1. wurtzite ZnO with Se on 4.17% of the anion sites, stress-free, Zn48O46Se2 cell, uniform polarization reversal through the layered hexagonal structure: r2SCAN+rVV10 mean travel of the anions relative to the cations 1.265 Å, effective charge of an anion over its travel -1.98 e
2. polar orthorhombic Hf₀.₅Zr₀.₅O₂ (space group Pca2₁), (011) film at -1% biaxial strain, one quasi-random Hf16Zr16O64 cell, uniform polarization reversal with oxygen crossing the cation planes, through Pbcm: r2SCAN+rVV10 mean travel of the anions relative to the cations 0.678 Å, effective charge of an anion over its travel -2.02 e
3. HfO₂:(Sr,Nb) in the polar Pca2₁ phase, on 6.25% and 12.5% of cation sites respectively, stress-free, one quasi-random Hf26Nb4Sr2O64 cell, uniform polarization reversal with the polar and spacer layers swapping roles: r2SCAN+rVV10 mean travel of the anions relative to the cations 0.542 Å, effective charge of an anion over its travel -1.98 e
4. ZrO₂:(Ba,W) in the polar Pca2₁ phase, on 6.25% and 6.25% of cation sites respectively, stress-free, one quasi-random Zr28Ba2W2O64 cell, uniform polarization reversal with oxygen crossing the cation planes, through Pbcm: r2SCAN+rVV10 mean travel of the anions relative to the cations 0.833 Å, effective charge of an anion over its travel -2.02 e
5. polar orthorhombic (space group No. 29) HfO₂ co-substituted with La (3.12% of cation sites) and Y (3.12% of cation sites) plus compensating O-site vacancies (1.56% of O sites), stress-free, one quasi-random Hf30LaYO63 cell, uniform polarization reversal with the polar and spacer layers swapping roles: r2SCAN+rVV10 mean travel of the anions relative to the cations 0.530 Å, effective charge of an anion over its travel -1.94 e
6. HfO₂:(Al,W) in the polar Pca2₁ phase, on 12.5% and 6.25% of cation sites respectively, stress-free, one quasi-random Hf26Al4W2O64 cell, uniform polarization reversal through the tetragonal structure: r2SCAN+rVV10 (remark: the tetragonal structure is distorted) mean travel of the anions relative to the cations 0.431 Å, effective charge of an anion over its travel -1.90 e
7. HfO₂:(Al,Mo) in the polar Pca2₁ phase, on 12.5% and 6.25% of cation sites respectively, stress-free, one quasi-random Hf26Al4Mo2O64 cell, uniform polarization reversal with the polar and spacer layers swapping roles: r2SCAN+rVV10 mean travel of the anions relative to the cations 0.364 Å, effective charge of an anion over its travel -1.94 e
8. Ca and Ti co-doped wurtzite AlN (8.33% and 8.33% of cation sites, respectively), (0001) film at -2% biaxial strain, one quasi-random Al40Ca4Ti4N48 cell, uniform polarization reversal through the layered hexagonal structure: r2SCAN+rVV10 mean travel of the anions relative to the cations 1.240 Å, effective charge of an anion over its travel -2.95 e
9. wurtzite AlN co-doped with 12.5% Mg and 12.5% Zr on the cation sublattice, with the dopants filling adjacent basal planes one after another, stress-free, Al36Mg6Zr6N48 cell, uniform polarization reversal through the layered hexagonal structure: r2SCAN+rVV10 mean travel of the anions relative to the cations 1.234 Å, effective charge of an anion over its travel -2.88 e
10. polar Pca2₁ phase of ZrO₂ with 6.25 cat.% Lu and compensating vacancies on 1.56% of O sites, (001) film at -2% biaxial strain, one quasi-random Zr30Lu2O63 cell, uniform polarization reversal with the polar and spacer layers swapping roles: r2SCAN+rVV10 mean travel of the anions relative to the cations 0.558 Å, effective charge of an anion over its travel -2.05 e
11. polar orthorhombic (Pca21) Hf0.5Zr0.5O2 with Sc on 6.25% of the cation sites and H on 3.12% of the anion sites, stress-free, one quasi-random Hf15Zr15Sc2O62H2 cell, uniform polarization reversal with oxygen crossing the cation planes, through Pbcm: r2SCAN+rVV10 mean travel of the anions relative to the cations 0.703 Å, effective charge of an anion over its travel -1.96 e
12. HfO₂:(La,Ta) in the polar Pca2₁ phase, on 6.25% and 6.25% of cation sites respectively, (001) film at -2% biaxial strain, one quasi-random Hf28La2Ta2O64 cell, uniform polarization reversal with oxygen crossing the cation planes, through Pbcm: r2SCAN+rVV10 mean travel of the anions relative to the cations 0.702 Å, effective charge of an anion over its travel -1.98 e
13. polar Pca2₁ phase of Hf₀.₂₅Zr₀.₇₅O₂ with 6.25 cat.% Mg and compensating vacancies on 3.12% of O sites, stress-free, one quasi-random Zr23Hf7Mg2O62 cell, uniform polarization reversal through the tetragonal structure: r2SCAN+rVV10 mean travel of the anions relative to the cations 0.494 Å, effective charge of an anion over its travel -1.98 e
14. polar orthorhombic HfO₂ (No. 29) with 3.12% of the anions replaced by N and 1.56% of the O sites vacant to balance charge, (001) film at 0% biaxial strain, Hf32O61N2 cell, uniform polarization reversal through the tetragonal structure: r2SCAN+rVV10 mean travel of the anions relative to the cations 0.538 Å, effective charge of an anion over its travel -1.96 e
15. polar Pca2₁ phase of ZrO₂ with 6.25 cat.% La and compensating vacancies on 1.56% of O sites, (001) film at +2% biaxial strain, one quasi-random Zr30La2O63 cell, uniform polarization reversal through the tetragonal structure: r2SCAN+rVV10 mean travel of the anions relative to the cations 0.425 Å, effective charge of an anion over its travel -1.88 e
16. polar Pca2₁ phase of ZrO₂ with 3.12 cat.% Be and compensating vacancies on 1.56% of O sites, (001) film at +2% biaxial strain, one quasi-random Zr31BeO63 cell, uniform polarization reversal with oxygen crossing the cation planes, through Pbcm: r2SCAN+rVV10 mean travel of the anions relative to the cations 0.786 Å, effective charge of an anion over its travel -2.08 e
17. Zn and Hf co-doped wurtzite GaN (8.33% and 8.33% of cation sites, respectively), (0001) film at -2% biaxial strain, one quasi-random Ga40Zn4Hf4N48 cell, uniform polarization reversal through the layered hexagonal structure: r2SCAN+rVV10 mean travel of the anions relative to the cations 1.330 Å, effective charge of an anion over its travel -2.91 e
18. Hf₀.₅Zr₀.₅O₂:(Al,Ta) in the polar Pca2₁ phase, on 6.25% and 6.25% of cation sites respectively, (001) film at 0% biaxial strain, one quasi-random Hf14Zr14Al2Ta2O64 cell, uniform polarization reversal with the polar and spacer layers swapping roles: r2SCAN+rVV10 mean travel of the anions relative to the cations 0.505 Å, effective charge of an anion over its travel -1.96 e
19. polar orthorhombic ZrO₂ (space group Pca2₁), (011) film at -1% biaxial strain, uniform polarization reversal with the polar and spacer layers swapping roles: r2SCAN+rVV10 mean travel of the anions relative to the cations 0.590 Å, effective charge of an anion over its travel -1.98 e
20. polar Pca2₁ phase of Hf₀.₅Zr₀.₅O₂ with 12.5 cat.% Y and compensating vacancies on 3.12% of O sites, (111) film at 0% biaxial strain, one quasi-random Hf14Zr14Y4O62 cell, uniform polarization reversal with oxygen crossing the cation planes, through Pbcm: r2SCAN+rVV10 mean travel of the anions relative to the cations 0.779 Å, effective charge of an anion over its travel -2.00 e
21. Hf₀.₅Zr₀.₅O₂:(Si,Ce) in the polar Pca2₁ phase, on 3.12% and 3.12% of cation sites respectively, stress-free, one quasi-random Hf15Zr15SiCeO64 cell, uniform polarization reversal with the polar and spacer layers swapping roles: r2SCAN+rVV10 mean travel of the anions relative to the cations 0.527 Å, effective charge of an anion over its travel -1.95 e
22. polar orthorhombic (Pca21) HfO₂ with Sc on 6.25% of the cation sites and H on 3.12% of the anion sites, stress-free, one quasi-random Hf30Sc2O62H2 cell, uniform polarization reversal with oxygen crossing the cation planes, through Pbcm: r2SCAN+rVV10 mean travel of the anions relative to the cations 0.700 Å, effective charge of an anion over its travel -1.97 e
23. polar orthorhombic (Pca21) Hf0.5Zr0.5O2 with uncompensated vacancies on 1.56% of the O sites, (001) film at 0% biaxial strain, one quasi-random Hf16Zr16O63 cell, uniform polarization reversal with the polar and spacer layers swapping roles: r2SCAN+rVV10 mean travel of the anions relative to the cations 0.578 Å, effective charge of an anion over its travel -1.99 e
24. Mg and Hf co-doped wurtzite AlN (8.33% and 8.33% of cation sites, respectively), (0001) film at +2% biaxial strain, one quasi-random Al40Mg4Hf4N48 cell, uniform polarization reversal through the layered hexagonal structure: r2SCAN+rVV10 mean travel of the anions relative to the cations 1.036 Å, effective charge of an anion over its travel -3.04 e
25. ZrO₂:(La,Ta) in the polar Pca2₁ phase, on 6.25% and 6.25% of cation sites respectively, (001) film at -2% biaxial strain, one quasi-random Zr28La2Ta2O64 cell, uniform polarization reversal through the tetragonal structure: r2SCAN+rVV10 mean travel of the anions relative to the cations 0.586 Å, effective charge of an anion over its travel -2.05 e
26. Be and Ti co-doped wurtzite GaN (8.33% and 8.33% of cation sites, respectively), stress-free, one quasi-random Ga40Be4Ti4N48 cell, uniform polarization reversal through the layered hexagonal structure: r2SCAN+rVV10 mean travel of the anions relative to the cations 1.246 Å, effective charge of an anion over its travel -2.98 e
27. polar Pca2₁ phase of HfO₂ with 12.5 cat.% Cr and compensating vacancies on 3.12% of O sites, stress-free, one quasi-random Hf28Cr4O62 cell, uniform polarization reversal with oxygen crossing the cation planes, through Pbcm: r2SCAN+rVV10 (remark: includes an atom's hop to another site) mean travel of the anions relative to the cations 0.777 Å, effective charge of an anion over its travel -2.03 e